Computed values

With LAK on r²SCAN geometries, we obtain for a Ga atom (neighbours O at 1.82, 1.82, 1.89 and 1.92 Å; nearest metal Ga at 2.87 Å; 3.89 Å from the defect) at an O vacancy (charge +1; the missing O was bonded to 3 Ga; nearest metals Ga at 1.9 Å, Ga at 2.0 Å, Ga at 2.2 Å, Ga at 3.1 Å and Ga at 3.3 Å) in amorphous-phase Ga2O3 (remark: not checked against measurements; a learned potential made the glass; the isotropic part lacks core polarization; this form is never the stable one in HSE06) an A_iso(⁶⁹Ga) of 65.5 MHz, a ⁶⁹Ga principal hyperfine coupling (smallest in magnitude) of 63.0 MHz, an intermediate-magnitude ⁶⁹Ga A-tensor principal component of 63.4 MHz and a gallium-69 principal hyperfine parameter A of largest magnitude of 70.2 MHz.